[DFT (r2SCAN)] monoclinic ZnC4O4 (space group #12): electronic contribution to the dielectric constant from r2SCAN = 3.66